Computed values

F6FeK (R-3, No. 148) by PET-OMat-S (machine-learned potential) => bulk elastic modulus 18 GPa
KP3Zn4 (R-3m, No. 166) by HSE06 => calculated E_gap 1.11 eV
FeNi2S4 (C2/m, No. 12), keeping the FeV2S4 lattice by r2SCAN (remark: doubtful) => net magnetic moment μ 0.28 μB per atom
chalcopyrite MgN2Si, biaxial ε_∥ = -2.4%, (001) plane by PBEsol => lowest optical phonon frequency at Γ (imaginary shown as negative) 307.5 cm-1, ε_∞ (isotropic average) 4.457, polarization-averaged long-wavelength refractive index 2.111, signed birefringence (n_ε − n_ω) 0.067